DFT results

Within PET-MAD-S 1.6 (machine-learned potential), the Zn_Ga defect in Ga2HgPo4 in I-42m, tetragonal (1 in 10) is found to have a substitution energy E_sub of 0.1 eV.

PtZrS3Se in P3m1, trigonal was studied in HSE12s, where its calculated largest eigenvalue gap in the neighborhood of the Fermi level equals 0.975 eV and its calculated energy gap between occupied and unoccupied states equals 0.975 eV.

Within optB88-vdW, the (11-20) face of PdCoSi4 in R-3m, rhombohedral (7.7 Å film) is found to have an E_vac − EF of 4.9 eV.

A vanadium dopant on a Cu site in chalcostibite copper antimony disulfide in Pnma, orthorhombic (1 in 8) was studied in N12 (remark: doubtful: it includes the strain energy of another functional's geometry), where its substitution energy E_sub equals 0.8 eV.

W2Ta12TiZr in Fm-3, cubic was studied in r²SCAN, where its average volume per atom equals 18 Å³/atom.

Within LAK, the (10-10) face of AgScSe2 in P-3m1, trigonal (13.4 Å film) (remark: doubtful: it includes the strain energy of another functional's geometry) is found to have a surface formation energy of 0.5 J/m^2.

Within r²SCAN, Cu2Ni2Co in P-3m1, trigonal is found to have an enthalpy of formation of 0.0 eV atom⁻¹.

NaCsSb in I4/mmm, tetragonal was studied in PET-MAD-S 1.6 (machine-learned potential) (remark: without LO-TO splitting), where its highest optical phonon frequency at Γ equals 206 cm-1.